Computed values

## Ni(acac)2 adsorbed on Al/Ni-terminated NiAl(110) precovered with 4.9 C2H5 per nm², 1.64 nm² cell, acac: acetylacetonate
optB88-vdW//rev-vdW-DF2 results
remark: the same calculation in rev-vdW-DF2 missed its lab check on clean surfaces; it binds differently on the clean surface
ΔΔE_ads vs. clean surface (positive = weaker binding): 0.98 eV